According to r²SCAN+rVV10, the (110) surface of MgNi2H3 [Cmce] (6.0 Å film) has a near-Fermi-level density of states (DOS, window half-width ≈ 0.2 eV) of 0.280 states/eV per atom.
According to r2SCAN, a (11-20) slab of Sc<sub>4</sub>PtCu<sub>2</sub>Al [R-3m] (11.5 Å film) has a near-Fermi-level density of states (DOS, window half-width ≈ 0.2 eV) of 0.750 states/eV per atom.
According to PBEsol, Pd2Al [I4/mmm] has a near-Fermi-level density of states (DOS, window half-width ≈ 0.2 eV) of 0.368 states/eV per atom and a mean carrier speed at the Fermi energy of 7.049 10⁵ m/s.
At the HSE06 level, a (11-20) slab of Hf<sub>2</sub>GaN [R-3m] (6.4 Å film) shows a near-Fermi-level density of states (DOS, window half-width ≈ 0.2 eV) of 0.446 states/eV per atom.
According to mBEEF, the (110) surface of Ta2W [Cmcm] (9.4 Å film) has a near-Fermi-level density of states (DOS, window half-width ≈ 0.2 eV) of 0.969 states/eV per atom.
At the MGGAC level, a (100) slab of Sr<sub>2</sub>Ni<sub>3</sub> [Immm] (8.4 Å film) shows a near-Fermi-level density of states (DOS, window half-width ≈ 0.2 eV) of 1.055 states/eV per atom.
According to PBEsol, a film with its surfaces parallel to the (001) planes of Mg<sub>4</sub>Y<sub>3</sub>Cu<sub>2</sub> (about 8 Å thick (on the ordered crystal's own axes)) has a near-Fermi-level density of states (DOS, window half-width ≈ 0.2 eV) of 0.811 states/eV per atom.
According to PBEsol, the (100) surface of MnCu4S5 [I-4] (12.1 Å film) has a near-Fermi-level density of states (DOS, window half-width ≈ 0.2 eV) of 0.430 states/eV per atom, a spin polarisation near the Fermi level of 42.65 % and a largest atomic spin magnetic moment of 1.817 μ_B.
At the PBEsol+D3(BJ) level, the (11-20) surface of CuZnTe2 [P3m1] (6.2 Å film) shows a near-Fermi-level density of states (DOS, window half-width ≈ 0.2 eV) of 0.762 states/eV per atom.
At the r2SCAN level, a (010) slab of Co<sub>3</sub>Cu<sub>4</sub> [Imm2] (8.9 Å film) shows a near-Fermi-level density of states (DOS, window half-width ≈ 0.2 eV) of 0.651 states/eV per atom, a spin polarisation near the Fermi level of -56.76 % and a largest atomic spin magnetic moment of 2.020 μ_B.
According to r2SCAN, a (100) slab of Zr<sub>5</sub>Ru [C2/m] (5.1 Å film) has a near-Fermi-level density of states (DOS, window half-width ≈ 0.2 eV) of 1.366 states/eV per atom.
At the N12 level, CuSn<sub>4</sub> [P4/nbm] shows a near-Fermi-level density of states (DOS, window half-width ≈ 0.2 eV) of 0.426 states/eV per atom.
According to WC, the (001) surface of FeCo2 [C2/m] (4.0 Å film) has a near-Fermi-level density of states (DOS, window half-width ≈ 0.2 eV) of 1.126 states/eV per atom, a spin polarisation near the Fermi level of -68.59 % and a largest atomic spin magnetic moment of 2.731 μ_B.
At the r²SCAN-L level, a (10-11) slab of Au<sub>2</sub>Sn<sub>3</sub> [R-3c] (11.7 Å film) shows a near-Fermi-level density of states (DOS, window half-width ≈ 0.2 eV) of 0.466 states/eV per atom.
According to PBEsol, MnFeB<sub>2</sub> [Amm2] has a near-Fermi-level density of states (DOS, window half-width ≈ 0.2 eV) of 0.561 states/eV per atom, a mean carrier speed at the Fermi energy of 2.919 10⁵ m/s, a spin polarisation near the Fermi level of -30.18 %, a polycrystalline shear modulus in the Voigt-Reuss-Hill approximation of 182.0 GPa, a modulus of elasticity (Hill average) of 452.1 GPa and a largest atomic spin magnetic moment of 1.594 μ_B.
According to AM05, the (010) surface of Y6N5F [C2/m] (15.5 Å film) has a near-Fermi-level density of states (DOS, window half-width ≈ 0.2 eV) of 0.241 states/eV per atom.
At the GAM level, AgCu5Zn4 [P4/mmm] shows a near-Fermi-level density of states (DOS, window half-width ≈ 0.2 eV) of 0.258 states/eV per atom.
At the PBEsol level, LaY<sub>4</sub>P<sub>5</sub> [Immm] shows a near-Fermi-level density of states (DOS, window half-width ≈ 0.2 eV) of 0.115 states/eV per atom, a polycrystalline shear modulus in the Voigt-Reuss-Hill approximation of 57.12 GPa, a modulus of elasticity (Hill average) of 140.9 GPa, a Poisson's ratio from the Hill-averaged bulk and shear moduli of 0.233, a longitudinal sound velocity v<sub>l</sub> (polycrystalline) of 5.910 km/s and a transverse sound velocity v<sub>t</sub> of the polycrystalline aggregate of 3.486 km/s.
According to PBEsol, the (100) surface of CaAg2GeSi [I4mm] (8.5 Å film) (remark: doubtful) has a near-Fermi-level density of states (DOS, window half-width ≈ 0.2 eV) of 0.400 states/eV per atom.
At the rev-vdW-DF2 level, a (100) slab of ZrPd<sub>2</sub>Zn<sub>2</sub> [P4/mbm] (11.0 Å film) shows a near-Fermi-level density of states (DOS, window half-width ≈ 0.2 eV) of 0.696 states/eV per atom.
At the r2SCAN level, the (110) surface of In3Te [P4/mmm] (11.1 Å film) (remark: doubtful) shows a near-Fermi-level density of states (DOS, window half-width ≈ 0.2 eV) of 0.321 states/eV per atom.
According to r2SCAN, the (0001) surface of Fe7Ni2 [P-3m1] (14.6 Å film) has a near-Fermi-level density of states (DOS, window half-width ≈ 0.2 eV) of 0.714 states/eV per atom, a spin polarisation near the Fermi level of -62.23 % and a largest atomic spin magnetic moment of 3.026 μ_B.
At the PBEsol level, a (010) slab of Ca<sub>2</sub>GaAl<sub>2</sub> [C2/m] (4.5 Å film) shows a near-Fermi-level density of states (DOS, window half-width ≈ 0.2 eV) of 0.576 states/eV per atom.
According to r2SCAN, the (0001) surface of CrRh2 [P63/mmc] (19.1 Å film) has a near-Fermi-level density of states (DOS, window half-width ≈ 0.2 eV) of 0.736 states/eV per atom.
At the PBEsol level, a (110) slab of CoPt<sub>2</sub>Pd [P4/mmm] (3.8 Å film) shows a near-Fermi-level density of states (DOS, window half-width ≈ 0.2 eV) of 1.502 states/eV per atom and a largest atomic spin magnetic moment of 2.127 μ_B.
At the PBEsol level, a (110) slab of Zr<sub>2</sub>TiAu [P4/mmm] (6.6 Å film) shows a near-Fermi-level density of states (DOS, window half-width ≈ 0.2 eV) of 1.311 states/eV per atom.
According to r²SCAN+SOC, LaPtAs [I41md] has a near-Fermi-level density of states (DOS, window half-width ≈ 0.2 eV) of 0.419 states/eV per atom.
At the PBEsol level, a (10-11) slab of Ag<sub>4</sub>In [R-3m] (7.7 Å film) shows a near-Fermi-level density of states (DOS, window half-width ≈ 0.2 eV) of 0.335 states/eV per atom.
At the HSE06 level, a film with its surfaces parallel to the (110) planes of MgCu<sub>2</sub>In (about 11 Å thick, with Ag for the outermost Cu) shows a near-Fermi-level density of states (DOS, window half-width ≈ 0.2 eV) of 0.259 states/eV per atom.
At the PBEsol level, a film with its surfaces parallel to the (11-20) planes of PdAgSn<sub>2</sub> (about 10 Å thick) shows a near-Fermi-level density of states (DOS, window half-width ≈ 0.2 eV) of 0.438 states/eV per atom.
According to HSE06, La<sub>2</sub>CuSi<sub>2</sub> [C2/m] has a near-Fermi-level density of states (DOS, window half-width ≈ 0.2 eV) of 0.488 states/eV per atom.
At the r²SCAN+SOC level, a (111) slab of ScRh<sub>3</sub> [Pm-3m] (9.0 Å film) shows a near-Fermi-level density of states (DOS, window half-width ≈ 0.2 eV) of 0.846 states/eV per atom.